With HSE06 on r2SCAN geometries, we obtain for an O atom (bonded to 3 In and 1 Ga; to 3 In without the defect; 3.46 Å from the defect) at an O vacancy (charge 0; the missing O was bonded to 1 In, 1 Ga and 2 Zn; nearest metals In at 1.5 Å, Ga at 1.8 Å, Zn at 2.2 Å, Zn at 2.7 Å and Ga at 3.5 Å) in amorphous InGaZnO₄ cooled from the melt at 3 K/ps (remark: such values missed their lab check; a learned potential made the glass; includes a lasting rearrangement of the glass) a nuclear quadrupole coupling constant C_Q of ¹⁷O of 1.73 MHz.
With r2SCAN+rVV10//rev-vdW-DF2, we obtain for the reaction SiI3OH* → SiI3* + OH* on Si-terminated tetragonal WSi2(112) (remark: the same calculation in rev-vdW-DF2 missed its lab check; a lower path, on which other bonds change too, may exist; only an estimate, as no saddle converged; further bonds break past the saddle) an activation barrier relative to the adsorbed reactant of 0.46 eV and an Ea,app (from the gas-phase reactant) of -0.44 eV.